Relaxed structures from a DFT study of these cases:
- H2 adsorbed on a full inhibitor layer of butyltrihydroxysilane (bound by Si(nBu)(OH)3 → SiC4H11O3* + ½ H2; 5.6 per nm²) on bare TiN(100)
- the reaction C4H11O3Si* + H2 → Si(nBu)(OH)3 + H* at a full inhibitor layer of butyltrihydroxysilane (bound by Si(nBu)(OH)3 → SiC4H11O3* + ½ H2; 5.6 per nm²) on bare TiN(100)

They can include metastable forms and reference structures, such as a clean host or a free molecule. Learned potentials proposed many of the starting structures, and made any amorphous part.

A slab (C40H112N80O30Si10Ti80), relaxed in r2SCAN+rVV10 with the first 80 atoms held:
352
Lattice="13.3585 0 0 0 13.3585 0 0 0 30" pbc="T T F"
N 0 0 6
N 6.679 0 6
Ti 4.676 0.668 6
Ti 11.355 0.668 6
N 2.672 1.336 6
N 9.351 1.336 6
Ti 0.668 2.004 6
Ti 7.347 2.004 6
N 5.343 2.672 6
N 12.023 2.672 6
Ti 3.34 3.34 6
Ti 10.019 3.34 6
N 1.336 4.008 6
N 8.015 4.008 6
Ti 6.011 4.676 6
Ti 12.691 4.676 6
N 4.008 5.343 6
N 10.687 5.343 6
Ti 2.004 6.011 6
Ti 8.683 6.011 6
N 0 6.679 6
N 6.679 6.679 6
Ti 4.676 7.347 6
Ti 11.355 7.347 6
N 2.672 8.015 6
N 9.351 8.015 6
Ti 0.668 8.683 6
Ti 7.347 8.683 6
N 5.343 9.351 6
N 12.023 9.351 6
Ti 3.34 10.019 6
Ti 10.019 10.019 6
N 1.336 10.687 6
N 8.015 10.687 6
Ti 6.011 11.355 6
Ti 12.691 11.355 6
N 4.008 12.023 6
N 10.687 12.023 6
Ti 2.004 12.691 6
Ti 8.683 12.691 6
Ti 0 0 8.112
Ti 6.679 0 8.112
N 4.676 0.668 8.112
N 11.355 0.668 8.112
Ti 2.672 1.336 8.112
Ti 9.351 1.336 8.112
N 0.668 2.004 8.112
N 7.347 2.004 8.112
Ti 5.343 2.672 8.112
Ti 12.023 2.672 8.112
N 3.34 3.34 8.112
N 10.019 3.34 8.112
Ti 1.336 4.008 8.112
Ti 8.015 4.008 8.112
N 6.011 4.676 8.112
N 12.691 4.676 8.112
Ti 4.008 5.343 8.112
Ti 10.687 5.343 8.112
N 2.004 6.011 8.112
N 8.683 6.011 8.112
Ti 0 6.679 8.112
Ti 6.679 6.679 8.112
N 4.676 7.347 8.112
N 11.355 7.347 8.112
Ti 2.672 8.015 8.112
Ti 9.351 8.015 8.112
N 0.668 8.683 8.112
N 7.347 8.683 8.112
Ti 5.343 9.351 8.112
Ti 12.023 9.351 8.112
N 3.34 10.019 8.112
N 10.019 10.019 8.112
Ti 1.336 10.687 8.112
Ti 8.015 10.687 8.112
N 6.011 11.355 8.112
N 12.691 11.355 8.112
Ti 4.008 12.023 8.112
Ti 10.687 12.023 8.112
N 2.004 12.691 8.112
N 8.683 12.691 8.112
N 0.002 0.001 10.243
Ti 4.675 0.671 10.236
Ti 11.357 0.666 10.218
N 9.353 1.337 10.242
Ti 0.668 2.007 10.236
Ti 7.349 2.002 10.218
N 5.345 2.673 10.243
Ti 3.341 3.338 10.219
Ti 10.018 3.342 10.235
N 1.338 4.009 10.243
Ti 6.011 4.678 10.236
Ti 12.693 4.674 10.218
N 10.689 5.344 10.243
Ti 2.003 6.014 10.235
Ti 8.685 6.01 10.218
N 6.681 6.68 10.243
Ti 4.677 7.346 10.218
Ti 11.354 7.349 10.236
N 2.674 8.016 10.243
Ti 0.67 8.681 10.218
Ti 7.347 8.686 10.235
N 12.024 9.352 10.243
Ti 3.339 10.022 10.235
Ti 10.021 10.017 10.218
N 8.017 10.688 10.243
Ti 6.013 11.353 10.218
Ti 12.69 11.358 10.235
N 4.01 12.023 10.243
Ti 2.006 12.689 10.218
Ti 8.682 12.693 10.235
N 6.679 0 10.263
N 2.671 1.336 10.263
N 12.022 2.672 10.263
N 8.015 4.008 10.263
N 4.007 5.344 10.263
N -0.001 6.679 10.263
N 9.351 8.015 10.263
N 5.343 9.351 10.263
N 1.336 10.687 10.263
N 10.686 12.023 10.263
Ti 0 0.003 12.323
N 4.669 0.68 12.324
N 11.362 0.657 12.276
Ti 9.352 1.339 12.322
N 0.662 2.015 12.324
N 7.354 1.993 12.277
Ti 5.344 2.675 12.324
N 3.347 3.328 12.276
N 10.013 3.352 12.323
Ti 1.337 4.011 12.323
N 6.005 4.687 12.324
N 12.698 4.664 12.277
Ti 10.687 5.347 12.323
N 1.997 6.023 12.324
N 8.69 6 12.277
Ti 6.68 6.682 12.322
N 4.682 7.336 12.277
N 11.348 7.359 12.324
Ti 2.671 8.018 12.323
N 0.675 8.672 12.277
N 7.341 8.695 12.323
Ti 12.024 9.353 12.321
N 3.333 10.031 12.324
N 10.026 10.008 12.277
Ti 8.015 10.69 12.322
N 6.018 11.343 12.277
N 12.684 11.366 12.323
Ti 4.009 12.025 12.323
N 2.01 12.679 12.276
N 8.677 12.703 12.323
Ti 6.683 0.003 12.42
Ti 2.675 1.338 12.419
Ti 12.027 2.675 12.42
Ti 8.019 4.01 12.42
Ti 4.011 5.347 12.42
Ti 0.003 6.681 12.42
Ti 9.355 8.019 12.42
Ti 5.347 9.353 12.419
Ti 1.34 10.69 12.42
Ti 10.69 12.025 12.42
O 0.172 0.069 14.412
O 2.534 1.255 14.39
O 9.523 1.405 14.411
O 11.884 2.591 14.389
O 5.517 2.742 14.413
O 7.877 3.927 14.39
O 1.508 4.077 14.412
O 3.869 5.263 14.39
O 10.859 5.412 14.412
O 13.219 6.598 14.391
O 6.851 6.749 14.411
O 9.212 7.935 14.39
O 2.842 8.085 14.411
O 5.204 9.27 14.39
O 12.194 9.42 14.411
O 1.196 10.606 14.389
O 8.186 10.756 14.41
O 10.548 11.942 14.389
O 4.18 12.093 14.412
O 6.54 13.278 14.39
H 9.127 0.633 14.954
H 5.12 1.97 14.957
H 1.112 3.305 14.956
H 10.463 4.641 14.955
H 6.455 5.978 14.955
H 2.446 7.314 14.955
H 11.798 8.649 14.954
H 7.79 9.985 14.953
H 3.783 11.322 14.955
H 13.135 12.656 14.955
H 3.674 1.055 15.226
H 13.026 2.389 15.226
H 9.018 3.725 15.227
H 5.01 5.062 15.228
H 1.001 6.397 15.227
H 10.353 7.733 15.227
H 6.345 9.069 15.227
H 2.337 10.406 15.226
H 11.689 11.741 15.227
H 7.681 13.076 15.225
Si 1.279 0.877 15.34
Si 10.63 2.211 15.338
Si 6.623 3.55 15.342
Si 2.615 4.885 15.341
Si 11.965 6.22 15.341
Si 7.957 7.557 15.339
Si 3.949 8.893 15.339
Si 13.3 10.227 15.339
Si 9.293 11.563 15.338
Si 5.286 12.901 15.34
O 4.54 0.937 15.778
O 0.533 2.272 15.778
O 9.884 3.606 15.778
O 5.876 4.944 15.779
O 1.868 6.279 15.779
O 11.218 7.615 15.779
O 7.211 8.951 15.777
O 3.203 10.288 15.778
O 12.555 11.623 15.778
O 8.547 12.958 15.776
H 11.426 0.27 16.569
H 7.412 1.61 16.584
H 3.405 2.945 16.58
H 12.753 4.279 16.579
H 8.737 5.614 16.583
H 4.735 6.951 16.579
H 0.732 8.287 16.579
H 10.081 9.621 16.575
H 6.076 10.96 16.579
H 2.07 12.295 16.579
C 11.139 1.288 16.858
C 7.132 2.632 16.866
C 3.122 3.965 16.863
C 12.47 5.298 16.864
C 8.463 6.637 16.862
C 4.455 7.972 16.862
C 0.449 9.307 16.862
C 9.8 10.642 16.86
C 5.795 11.981 16.863
C 1.787 13.316 16.862
H 2.725 0.422 17.186
H 12.076 1.755 17.185
H 8.073 3.095 17.185
H 4.061 4.43 17.187
H 0.049 5.762 17.191
H 9.405 7.096 17.184
H 5.394 8.435 17.186
H 1.387 9.772 17.186
H 10.739 11.104 17.183
H 6.734 12.445 17.186
H 9.236 0.779 17.771
H 5.232 2.136 17.792
H 1.219 3.465 17.781
H 10.563 4.8 17.774
H 6.558 6.151 17.784
H 2.55 7.477 17.78
H 11.903 8.809 17.778
H 7.897 10.144 17.778
H 3.891 11.485 17.782
H 13.243 12.814 17.781
C 10.184 1.241 18.055
C 6.182 2.6 18.067
C 2.168 3.928 18.061
C 11.512 5.258 18.06
C 7.508 6.614 18.06
C 3.5 7.938 18.06
C 12.852 9.27 18.06
C 8.846 10.606 18.058
C 4.841 11.946 18.062
C 0.833 13.278 18.061
H 0.598 0.944 18.375
H 9.949 2.262 18.377
H 5.949 3.626 18.378
H 1.934 4.952 18.376
H 11.281 6.281 18.379
H 7.276 7.643 18.363
H 3.268 8.963 18.374
H 12.619 10.295 18.375
H 8.613 11.631 18.371
H 4.61 12.97 18.377
H 7.054 0.829 18.904
H 3.037 2.154 18.894
H 12.378 3.478 18.883
H 8.37 4.847 18.916
H 4.366 6.163 18.893
H 0.361 7.495 18.891
H 9.715 8.833 18.891
H 5.706 10.168 18.892
H 1.706 11.506 18.894
H 11.059 12.821 18.872
C 10.791 0.468 19.221
C 6.792 1.84 19.24
C 2.774 3.164 19.233
C 12.112 4.484 19.229
C 8.111 5.863 19.242
C 4.105 7.174 19.232
C 0.098 8.505 19.231
C 9.452 9.843 19.23
C 5.446 11.179 19.232
C 1.44 12.516 19.233
H 11.736 0.942 19.511
H 7.74 2.315 19.521
H 3.721 3.637 19.518
H 13.056 4.956 19.524
H 9.06 6.336 19.519
H 5.053 7.646 19.515
H 1.045 8.977 19.517
H 10.399 10.316 19.514
H 6.395 11.649 19.515
H 2.386 12.991 19.517
H 4.942 1.257 20.215
H 0.923 2.57 20.199
H 10.254 3.881 20.178
H 6.261 5.284 20.218
H 2.255 6.583 20.202
H 11.605 7.909 20.197
H 7.6 9.254 20.197
H 3.596 10.591 20.203
H 12.95 11.918 20.201
H 8.942 13.215 20.179
C 9.879 0.359 20.433
C 1.863 3.068 20.449
C 11.193 4.377 20.438
C 3.196 7.081 20.449
C 12.546 8.408 20.446
C 8.542 9.748 20.446
C 4.539 11.086 20.45
C 0.531 12.419 20.449
C 5.886 1.75 20.46
C 7.2 5.789 20.458
H 0.282 0.051 20.838
H 9.624 1.346 20.826
H 5.648 2.743 20.85
H 1.617 4.06 20.838
H 10.944 5.365 20.836
H 6.952 6.787 20.827
H 2.952 8.073 20.838
H 12.299 9.399 20.836
H 8.3 10.739 20.838
H 4.296 12.078 20.839
H 11.662 3.804 21.241
H 10.354 13.151 21.237
H 6.361 1.182 21.263
H 2.337 2.503 21.255
H 7.675 5.241 21.274
H 3.671 6.516 21.255
H 13.02 7.842 21.252
H 9.015 9.179 21.251
H 5.012 10.519 21.254
H 1.007 11.855 21.255
H 8.913 3.191 22.561
H 8.228 2.963 22.735

A slab (C40H112N80O30Si10Ti80), relaxed in r2SCAN+rVV10 with the first 80 atoms held:
352
Lattice="13.3585 0 0 0 13.3585 0 0 0 30" pbc="T T F"
N 0 0 6
N 6.679 0 6
Ti 4.676 0.668 6
Ti 11.355 0.668 6
N 2.672 1.336 6
N 9.351 1.336 6
Ti 0.668 2.004 6
Ti 7.347 2.004 6
N 5.343 2.672 6
N 12.023 2.672 6
Ti 3.34 3.34 6
Ti 10.019 3.34 6
N 1.336 4.008 6
N 8.015 4.008 6
Ti 6.011 4.676 6
Ti 12.691 4.676 6
N 4.008 5.343 6
N 10.687 5.343 6
Ti 2.004 6.011 6
Ti 8.683 6.011 6
N 0 6.679 6
N 6.679 6.679 6
Ti 4.676 7.347 6
Ti 11.355 7.347 6
N 2.672 8.015 6
N 9.351 8.015 6
Ti 0.668 8.683 6
Ti 7.347 8.683 6
N 5.343 9.351 6
N 12.023 9.351 6
Ti 3.34 10.019 6
Ti 10.019 10.019 6
N 1.336 10.687 6
N 8.015 10.687 6
Ti 6.011 11.355 6
Ti 12.691 11.355 6
N 4.008 12.023 6
N 10.687 12.023 6
Ti 2.004 12.691 6
Ti 8.683 12.691 6
Ti 0 0 8.112
Ti 6.679 0 8.112
N 4.676 0.668 8.112
N 11.355 0.668 8.112
Ti 2.672 1.336 8.112
Ti 9.351 1.336 8.112
N 0.668 2.004 8.112
N 7.347 2.004 8.112
Ti 5.343 2.672 8.112
Ti 12.023 2.672 8.112
N 3.34 3.34 8.112
N 10.019 3.34 8.112
Ti 1.336 4.008 8.112
Ti 8.015 4.008 8.112
N 6.011 4.676 8.112
N 12.691 4.676 8.112
Ti 4.008 5.343 8.112
Ti 10.687 5.343 8.112
N 2.004 6.011 8.112
N 8.683 6.011 8.112
Ti 0 6.679 8.112
Ti 6.679 6.679 8.112
N 4.676 7.347 8.112
N 11.355 7.347 8.112
Ti 2.672 8.015 8.112
Ti 9.351 8.015 8.112
N 0.668 8.683 8.112
N 7.347 8.683 8.112
Ti 5.343 9.351 8.112
Ti 12.023 9.351 8.112
N 3.34 10.019 8.112
N 10.019 10.019 8.112
Ti 1.336 10.687 8.112
Ti 8.015 10.687 8.112
N 6.011 11.355 8.112
N 12.691 11.355 8.112
Ti 4.008 12.023 8.112
Ti 10.687 12.023 8.112
N 2.004 12.691 8.112
N 8.683 12.691 8.112
N 0.001 0.002 10.243
Ti 4.674 0.671 10.238
Ti 11.356 0.667 10.22
N 9.353 1.337 10.243
Ti 0.668 2.007 10.237
Ti 7.349 2.003 10.221
N 5.346 2.672 10.244
Ti 3.345 3.344 10.219
Ti 10.02 3.342 10.237
N 1.339 4.008 10.244
Ti 6.01 4.677 10.227
Ti 12.694 4.675 10.221
N 10.689 5.344 10.243
Ti 2.005 6.013 10.231
Ti 8.686 6.007 10.22
N 6.682 6.681 10.237
Ti 4.675 7.342 10.214
Ti 11.354 7.349 10.238
N 2.673 8.018 10.24
Ti 0.668 8.68 10.218
Ti 7.347 8.687 10.236
N 12.023 9.351 10.242
Ti 3.339 10.024 10.235
Ti 10.02 10.016 10.22
N 8.017 10.688 10.242
Ti 6.013 11.354 10.219
Ti 12.69 11.358 10.236
N 4.009 12.025 10.242
Ti 2.005 12.689 10.218
Ti 8.682 12.692 10.238
N 6.679 0.001 10.263
N 2.672 1.338 10.263
N 12.023 2.672 10.264
N 8.015 4.006 10.265
N 4.008 5.345 10.258
N 0 6.679 10.264
N 9.35 8.013 10.264
N 5.343 9.35 10.262
N 1.335 10.687 10.262
N 10.686 12.022 10.263
Ti -0.001 0.003 12.323
N 4.67 0.683 12.329
N 11.361 0.656 12.28
Ti 9.353 1.337 12.323
N 0.664 2.017 12.327
N 7.351 1.994 12.286
Ti 5.344 2.681 12.322
N 3.352 3.333 12.273
N 10.011 3.351 12.328
Ti 1.346 4.013 12.327
N 6.007 4.688 12.304
N 12.703 4.664 12.281
Ti 10.688 5.345 12.322
N 2 6.025 12.311
N 8.685 5.996 12.282
Ti 6.676 6.678 12.306
N 4.681 7.337 12.269
N 11.35 7.356 12.33
Ti 2.671 8.019 12.316
N 0.674 8.671 12.277
N 7.338 8.69 12.329
Ti 12.021 9.351 12.322
N 3.333 10.031 12.325
N 10.024 10.003 12.28
Ti 8.015 10.686 12.321
N 6.018 11.343 12.278
N 12.684 11.366 12.325
Ti 4.009 12.025 12.321
N 2.01 12.68 12.278
N 8.677 12.7 12.327
Ti 6.683 0.005 12.416
Ti 2.675 1.335 12.413
Ti 12.03 2.675 12.418
Ti 8.019 4.008 12.419
Ti 0.004 6.682 12.425
Ti 9.346 8.01 12.414
Ti 5.347 9.355 12.412
Ti 1.339 10.691 12.416
Ti 10.69 12.024 12.417
Ti 4.024 5.353 12.482
O 3.92 5.299 14.349
O 0.167 0.075 14.416
O 2.532 1.251 14.388
O 9.524 1.404 14.419
O 11.885 2.598 14.393
O 5.479 2.814 14.447
O 7.856 3.928 14.402
O 1.578 4.075 14.414
O 10.875 5.405 14.413
O 13.242 6.595 14.397
O 6.782 6.721 14.43
O 9.175 7.878 14.395
O 2.832 8.089 14.405
O 5.203 9.268 14.392
O 12.192 9.42 14.413
O 1.198 10.606 14.392
O 8.19 10.737 14.416
O 10.552 11.932 14.392
O 4.18 12.096 14.411
O 6.547 13.283 14.392
H 6.29 6.026 14.944
H 2.46 7.303 14.946
H 9.134 0.627 14.957
H 5.079 2.026 14.97
H 1.161 3.324 14.961
H 10.477 4.64 14.957
H 11.789 8.651 14.953
H 7.795 9.968 14.954
H 3.788 11.325 14.955
H 13.136 12.659 14.958
H 3.663 1.055 15.206
H 13.038 2.41 15.224
H 9.022 3.73 15.232
H 1.056 6.355 15.249
H 10.339 7.703 15.219
H 6.331 9.066 15.222
H 2.337 10.409 15.226
H 11.692 11.738 15.228
H 7.686 13.063 15.217
Si 1.276 0.884 15.338
Si 10.633 2.213 15.341
Si 2.712 4.881 15.326
Si 11.982 6.22 15.335
Si 7.919 7.526 15.341
Si 3.942 8.892 15.33
Si 13.302 10.225 15.337
Si 9.298 11.55 15.337
Si 5.285 12.913 15.332
Si 6.649 3.496 15.38
O 4.535 0.949 15.762
O 0.541 2.283 15.779
O 9.881 3.606 15.788
O 1.925 6.257 15.784
O 11.21 7.606 15.767
O 7.194 8.927 15.785
O 3.203 10.286 15.779
O 12.557 11.619 15.783
O 8.55 12.942 15.775
O 6.008 4.879 16.046
H 7.377 1.452 16.539
H 4.656 6.914 16.536
H 11.435 0.272 16.565
H 3.456 2.927 16.578
H 12.771 4.285 16.577
H 8.665 5.584 16.634
H 0.724 8.276 16.569
H 10.063 9.601 16.584
H 6.057 10.96 16.555
H 2.067 12.299 16.568
C 7.155 2.476 16.847
C 4.438 7.945 16.845
C 11.152 1.289 16.859
C 3.184 3.95 16.856
H 6.42 5.125 16.882
C 12.49 5.305 16.862
C 8.444 6.629 16.882
C 0.448 9.297 16.858
C 9.803 10.629 16.862
C 5.788 11.981 16.852
C 1.79 13.319 16.858
H 9.423 7.052 17.135
H 2.731 0.422 17.177
H 12.092 1.754 17.176
H 8.123 2.884 17.162
H 4.122 4.404 17.184
H 0.073 5.767 17.183
H 5.4 8.366 17.156
H 1.389 9.756 17.181
H 10.751 11.078 17.177
H 6.734 12.428 17.176
H 9.263 0.77 17.793
H 5.249 2.044 17.793
H 1.263 3.476 17.755
H 10.586 4.812 17.779
H 2.54 7.494 17.79
H 11.903 8.802 17.777
H 7.898 10.166 17.795
H 3.883 11.491 17.768
H 13.25 12.819 17.783
C 2.215 3.926 18.043
H 6.527 6.44 17.961
C 10.212 1.237 18.067
C 6.221 2.462 18.064
C 11.538 5.267 18.061
C 7.574 6.713 18.143
C 3.499 7.943 18.055
C 12.853 9.264 18.056
C 8.854 10.621 18.065
C 4.837 11.939 18.052
C 0.842 13.279 18.061
H 0.612 0.944 18.38
H 9.976 2.258 18.392
H 6.024 3.487 18.408
H 1.992 4.953 18.357
H 11.314 6.291 18.384
H 3.289 8.976 18.357
H 12.621 10.29 18.368
H 8.633 11.652 18.365
H 4.615 12.961 18.381
H 7.51 7.758 18.467
H 7.03 0.65 18.88
H 3.053 2.138 18.879
H 12.393 3.479 18.875
H 8.273 4.829 18.905
H 4.341 6.165 18.912
H 0.36 7.491 18.896
H 9.704 8.849 18.925
H 5.685 10.142 18.857
H 1.711 11.499 18.881
H 11.092 12.819 18.88
C 10.835 0.469 19.227
C 6.811 1.669 19.224
C 2.802 3.151 19.219
C 12.143 4.489 19.225
C 4.101 7.188 19.235
C 0.1 8.503 19.231
C 9.459 9.87 19.246
C 5.438 11.152 19.212
C 1.453 12.509 19.227
C 8.127 5.854 19.275
H 11.786 0.94 19.498
H 7.778 2.104 19.499
H 3.754 3.609 19.512
H 13.096 4.95 19.505
H 9.128 6.216 19.531
H 5.056 7.651 19.507
H 1.048 8.976 19.511
H 10.416 10.332 19.511
H 6.393 11.607 19.497
H 2.403 12.978 19.507
H 4.945 1.154 20.207
H 0.934 2.588 20.17
H 10.29 3.914 20.199
H 2.255 6.623 20.228
H 11.608 7.921 20.205
H 7.604 9.341 20.249
H 3.583 10.575 20.181
H 12.967 11.914 20.204
H 8.999 13.236 20.224
H 6.264 5.405 20.298
C 5.908 1.614 20.446
C 1.883 3.065 20.429
C 11.241 4.393 20.446
C 12.551 8.417 20.449
C 4.533 11.054 20.431
C 0.551 12.41 20.448
C 9.946 0.371 20.458
C 7.25 5.826 20.517
C 3.198 7.127 20.458
C 8.562 9.817 20.475
H 0.308 0.042 20.843
H 5.704 2.617 20.83
H 1.654 4.058 20.825
H 2.955 8.13 20.818
H 12.309 9.411 20.834
H 8.347 10.821 20.849
H 4.305 12.044 20.835
H 9.711 1.361 20.857
H 11.016 5.383 20.851
H 7.097 6.831 20.917
H 2.34 2.482 21.232
H 11.711 3.809 21.241
H 5.003 10.471 21.227
H 1.03 11.841 21.249
H 6.364 1.035 21.252
H 7.702 5.219 21.304
H 3.676 6.587 21.277
H 13.025 7.854 21.256
H 9.033 9.255 21.285
H 10.433 13.158 21.252
H 4.019 4.255 22.468
H 4.725 4.252 22.7
